Computed values

Within DFT (LDA), phosphorus replacing arsenic in Hg3As2Cl2 (P-1, #2) (1 in 10) is found to have a computed largest energy gap near the Fermi level of 0.745 eV and a computed HOMO-LUMO energy gap ΔEHL of 0.745 eV. Within DFT-HSE06, Li2TiF6 (P-31m, #162) is found to have a computed largest energy gap near the Fermi level of 6.878 eV and a computed HOMO-LUMO energy gap ΔEHL of 6.878 eV. A neutral fluorine interstitial in FrRuF6 (R-3m, #166) (24-atom cell) was studied in DFT-HSE06, where its computed largest energy gap near the Fermi level equals 2.346 eV, its computed HOMO-LUMO energy gap ΔEHL equals 2.346 eV, its total magnetic moment per cell equals 10 Bohr magnetons and its largest single-site spin moment (m_max) equals 1.898 Bohr magnetons. Ir substituting for Sc in wolframite-type ScTaO4 (P2/c) (1 in 8) was studied in DFT-HSE06, where its computed largest energy gap near the Fermi level equals 3.510 eV and its computed HOMO-LUMO energy gap ΔEHL equals 3.510 eV. Within PBE0, bromine replacing selenium (site 2 of 2) in ordered PbS0.375Se0.5Te0.125 (P4/mmm, #123) (1 in 8) is found to have a computed largest energy gap near the Fermi level of 0.622 eV and a computed HOMO-LUMO energy gap ΔEHL of 0.000 eV. Within DD-r2SCANH, molybdenum replacing tantalum in B-Ta2O5 (C2/c, #15) (12.5% Mo) (remark: doubtful) is found to have a computed largest energy gap near the Fermi level of 2.466 eV. Experiment gives Ta2O5 (phase not stated) a band gap of 4.0 eV (n-type). Within DFT-HSE06, titanium replacing bismuth in Bi2S3O12 (C2/c, #15) (1 in 4) (remark: doubtful) is found to have a computed largest energy gap near the Fermi level of 3.302 eV. Within DFT-HSE06, Ag2Cr3TaS8 (P2/m, #10) (remark: not the ground state) is found to have a computed largest energy gap near the Fermi level of 1.083 eV, a computed HOMO-LUMO energy gap ΔEHL of 1.083 eV and a largest single-site spin moment (m_max) of 3.045 Bohr magnetons. Hg3ZrSe2Cl6 (P21/c, #14) was studied in M06-SX, where its computed largest energy gap near the Fermi level equals 4.250 eV and its computed HOMO-LUMO energy gap ΔEHL equals 4.250 eV. Within DFT-HSE06, a neutral missing manganese atom in Na2MnGeO4 (Pc, #7) (32-atom cell) (remark: doubtful) is found to have a computed largest energy gap near the Fermi level of 2.094 eV. Arsenic replacing tellurium (2-fold site) in Ga2Te3 (I41md, #109) (1 in 18) was studied in DFT-r2SCAN (remark: doubtful), where its computed largest energy gap near the Fermi level equals 0.527 eV. Experiment gives undoped Ga2Te3 (F-43m) a band gap of 1.3 eV. Within DFT-HSE06, indium replacing aluminum (site 1 of 3) in ordered Ga0.625Al0.375As0.875Sb0.125 (Pm, #6) (1 in 6) is found to have a computed largest energy gap near the Fermi level of 1.054 eV and a computed HOMO-LUMO energy gap ΔEHL of 1.054 eV.